HSE06 on r2SCAN geometries gives an O atom (bonded to 1 Ga and 2 Zn at 1.86 to 1.94 Å) in underdense amorphous InGaZnO4 of density 4.75 g/cm³ (sample 5, generated by quenching, no defect introduced) (remark: such values missed their lab check; a learned potential made the glass) a quadrupole coupling C_Q of ¹⁷O of 3.50 MHz.